HSE06 gives C on Si's site next to C on Si's site in 3C-SiC in F-43m (in its lowest form at each charge) (remark: not checked against measurements) a lowest eigenvalue of the elastic dipole tensor in charge state +1, with the Fermi level at the VBM (positive for lattice expansion) of -29.4 eV, an intermediate principal value of the elastic dipole tensor (positive = expansive) for charge state +1, Fermi level at the VBM of -28.7 eV and a P1 in the +1 charge state for EF = Ev (elastic dipole principal values ordered P1 ≥ P2 ≥ P3, positive for dilatation of the crystal) of -10.9 eV.
HSE06 predicts that the N-C pair (N_O–C_O) in alpha-quartz silica in P3_221, No. 154 (in its lowest form at each charge) (remark: the supercell may bias an open shell's anisotropy; depends on the cell's size; not checked against measurements) has a lowest eigenvalue of the elastic dipole tensor in charge state 0 (positive for lattice expansion) of -13.5 eV, an intermediate eigenvalue of the elastic dipole tensor in charge state 0 (positive for lattice expansion) of -4.5 eV and a largest principal value of the elastic dipole tensor in charge state 0 (positive for lattice expansion) of 3.5 eV.
r2SCAN gives the Li-Li pair (Li_Al–Li_Al) in w-aluminum nitride (in its lowest form at each charge) (remark: the spin is unsure; not checked against measurements) a lowest eigenvalue of the elastic dipole tensor in charge state -1, with the Fermi level at the VBM (positive for lattice expansion) of 5.0 eV, an intermediate principal value of the elastic dipole tensor (positive = expansive) for charge state -1, Fermi level at the VBM of 7.2 eV and a P1 in the -1 charge state for EF = Ev (elastic dipole principal values ordered P1 ≥ P2 ≥ P3, positive for dilatation of the crystal) of 23.1 eV.
HSE06 predicts that the Sn-Nb pair (Sn_Hf–Nb_Hf) in m-hafnium oxide (in its lowest form at each charge) (remark: the supercell may bias an open shell's anisotropy; not checked against measurements) has a lowest eigenvalue of the elastic dipole tensor in charge state 0 (positive for lattice expansion) of -4.1 eV, an intermediate eigenvalue of the elastic dipole tensor in charge state 0 (positive for lattice expansion) of -3.0 eV and a largest principal value of the elastic dipole tensor in charge state 0 (positive for lattice expansion) of -0.1 eV.
r2SCAN predicts that Pd at an interstitial site in rhombohedral lanthanum aluminate in R-3c, No. 167 (in the lowest form on its migration path) (remark: rough, as the host's stress is far from linear; depends on the cell's size; not checked against measurements) has a lowest eigenvalue of the elastic dipole tensor in charge state +2, with the Fermi level at the VBM (positive for lattice expansion) of 19.6 eV, an intermediate principal value of the elastic dipole tensor (positive = expansive) for charge state +2, Fermi level at the VBM of 21.8 eV and a P1 in the +2 charge state for EF = Ev (elastic dipole principal values ordered P1 ≥ P2 ≥ P3, positive for dilatation of the crystal) of 39.0 eV.
r2SCAN gives the W-Ga pair (W_Hf–Ga_Hf) in ordered Hf0.5Zr0.5O2 in Pc, No. 7 (an ordered alloy, in its lowest form at each charge) (remark: the supercell may bias an open shell's anisotropy; not checked against measurements) a lowest eigenvalue of the elastic dipole tensor in charge state -1, with the Fermi level at the VBM (positive for lattice expansion) of -5.7 eV, an intermediate principal value of the elastic dipole tensor (positive = expansive) for charge state -1, Fermi level at the VBM of -5.1 eV and a P1 in the -1 charge state for EF = Ev (elastic dipole principal values ordered P1 ≥ P2 ≥ P3, positive for dilatation of the crystal) of -0.6 eV.
HSE06 predicts that N on O's site next to interstitial H in α-quartz GeO2 in P3121 (in its lowest form at each charge) (remark: not checked against measurements) has a lowest eigenvalue of the elastic dipole tensor in charge state 0 (positive for lattice expansion) of -0.3 eV, an intermediate eigenvalue of the elastic dipole tensor in charge state 0 (positive for lattice expansion) of 0.5 eV and a largest principal value of the elastic dipole tensor in charge state 0 (positive for lattice expansion) of 2.9 eV.
HSEsol gives the Si-Ca pair (Si_Ga–Ca_Ga) in β-gallium oxide in C2/m, No. 12 (in its lowest form at each charge) (remark: the supercell may bias an open shell's anisotropy; not checked against measurements) a lowest eigenvalue of the elastic dipole tensor in charge state +1, with the Fermi level at the VBM (positive for lattice expansion) of 4.4 eV, an intermediate principal value of the elastic dipole tensor (positive = expansive) for charge state +1, Fermi level at the VBM of 9.5 eV and a P1 in the +1 charge state for EF = Ev (elastic dipole principal values ordered P1 ≥ P2 ≥ P3, positive for dilatation of the crystal) of 13.3 eV.